{"formula": "YCdGe (yttrium cadmium germanide)", "sg": "P6_3/mmc", "xc": "r2SCAN+D3(BJ)-ATM+SOC", "ΔE_f [eV atom⁻¹]": -0.5}
{"formula": "xenotime YPO4", "sg": "I41/amd", "xc": "LDA", "ΔE_f [eV atom⁻¹]": -3.4}
{"formula": "LiCd2P2 (lithium cadmium phosphide)", "sg": "I4/mmm", "xc": "MACE-MPA-0 (machine-learned potential)", "ΔE_f [eV atom⁻¹]": -0.1}
{"formula": "Al2AsGaP2", "sg": "I-4m2", "xc": "PBEsol", "ΔE_f [eV atom⁻¹]": -0.5}